First-principles data

## LiIn2GaI4 in P2/m
r2SCAN+rVV10 results
electric field gradient Vzz at Li: 0.008 ×10²¹ V/m²
electric field gradient asymmetry η at the lithium nucleus: 0.49
modulus of the lithium nuclear quadrupole coupling e²Qq/h: 0.0078 MHz
frequency of the uppermost Li NQR line: 0.004 MHz
electric field gradient Vzz at Ga: 0.44 ×10²¹ V/m²
electric field gradient asymmetry η at the gallium nucleus: 0.80

## irarsite (IrAsS) in P213
DFT-r2SCAN results
electric field gradient Vzz at As: 27.1 ×10²¹ V/m²
electric field gradient asymmetry η at the arsenic nucleus: 0.00
modulus of the arsenic nuclear quadrupole coupling e²Qq/h: 204 MHz
frequency of the uppermost As NQR line: 102 MHz
electric field gradient Vzz at S: 5.04 ×10²¹ V/m²
electric field gradient asymmetry η at the sulfur nucleus: 0.00

## ScMg2Ni in I4/mmm
DFT-r2SCAN results
electric field gradient Vzz at Sc: 1.21 ×10²¹ V/m²
electric field gradient asymmetry η at the scandium nucleus: 0.00
modulus of the scandium nuclear quadrupole coupling e²Qq/h: 6.41 MHz
frequency of the uppermost Sc NQR line: 1.37 MHz

## Sc5PTe4 in R-3m
DFT-r2SCAN results
electric field gradient Vzz at P: -0.23 ×10²¹ V/m²
electric field gradient asymmetry η at the phosphorus nucleus: 0.00

## Zr3Rh2Cu in P4/mmm
DFT-r2SCAN results
electric field gradient Vzz at Rh: -2.60 ×10²¹ V/m²
electric field gradient asymmetry η at the rhodium nucleus: 0.00
electric field gradient Vzz at Cu: 1.87 ×10²¹ V/m²
electric field gradient asymmetry η at the copper nucleus: 0.00
modulus of the copper nuclear quadrupole coupling e²Qq/h: 9.95 MHz
frequency of the uppermost Cu NQR line: 4.97 MHz

## VCr4Al in F-43m
DFT-r2SCAN results
electric field gradient Vzz at V: 0.00 ×10²¹ V/m²
electric field gradient Vzz at Cr: -3.14 ×10²¹ V/m²
electric field gradient asymmetry η at the chromium nucleus: 0.00
modulus of the chromium nuclear quadrupole coupling e²Qq/h: 11.4 MHz
frequency of the uppermost Cr NQR line: 5.69 MHz
electric field gradient Vzz at Al: 0.00 ×10²¹ V/m²

## A-site-ordered spinel CuGaCr4S8
DFT-r2SCAN results
electric field gradient Vzz at Cu: 0.029 ×10²¹ V/m²
electric field gradient asymmetry η at the copper nucleus: 0.00
modulus of the copper nuclear quadrupole coupling e²Qq/h: 0.152 MHz
frequency of the uppermost Cu NQR line: 0.076 MHz
electric field gradient Vzz at Ga: 0.21 ×10²¹ V/m²
electric field gradient asymmetry η at the gallium nucleus: 0.00

## CaSb2F8 in C2/m
r2SCAN+rVV10 results
electric field gradient Vzz at Ca: 1.88 ×10²¹ V/m²
electric field gradient asymmetry η at the calcium nucleus: 0.64
modulus of the calcium nuclear quadrupole coupling e²Qq/h: 1.86 MHz
frequency of the uppermost Ca NQR line: 0.381 MHz
electric field gradient Vzz at Sb: -32.5 ×10²¹ V/m²
electric field gradient asymmetry η at the antimony nucleus: 0.25